1. lithium oxide [P4_2/mnm]: LDA heat of formation -2.0 eV per atom; vs lab value: Li2O (cubic, Fm-3m): formation enthalpy -2.066 eV/atom (298.15 K)